DFT results

L12 NiPd<sub>3</sub>
functional: LDA
incompressibility: 231 GPa

BiSbSeTe2, sheet
functional: PBEsol
remark: without LO-TO splitting
highest-frequency Γ mode without LO–TO splitting: 178 cm-1

ScB4P5 (R3m)
functional: PBEsol
mean atomic volume: 13.2 Å^3/atom

GeSi3O8 (Immm), +6.75% shear strain between [010] and [100]
functional: PBE
calculated band gap E<sub>g</sub>: 3.82 eV

tetragonal CaSrHf<sub>2</sub>O<sub>6</sub> (P4/mmm, tetragonal)
functional: HSE06@PBE
calculated band gap E<sub>g</sub>: 5.58 eV

monoclinic ScSbSeTe<sub>2</sub> (P2<sub>1</sub>/m, monoclinic), (001) in-plane biaxial strain of -4.5%
functional: r2SCAN+D3(BJ)
harmonic mean of the directional hole effective masses: 0.614 mₑ
strain energy: 33.42 meV per atom
average of the two in-plane principal stresses (tension taken as positive): -4.137 GPa

monoclinic Al<sub>4</sub>PN<sub>3</sub> (Cm, monoclinic)
functional: r2SCAN+D4
formation enthalpy: -1.19 eV atom⁻¹

WSSe (P-6m2)
functional: PBE+D3(BJ)
formation enthalpy: -0.75 eV atom⁻¹